First-principles data

- TaNbCN (P4/mmm): BLYP calculated band gap 0.0 eV
- BaTeF6 (Fdd2): HSE06@PBE calculated band gap 7.2 eV
- MoReS₃Se (P3m1), biaxially strained by +1.5% in the (0001) plane, cell otherwise fixed: rev-vdW-DF2 calculated band gap 0.0 eV
- Hf₂SiC (P4/mmm): r2SCAN meta-GGA calculated band gap 0.0 eV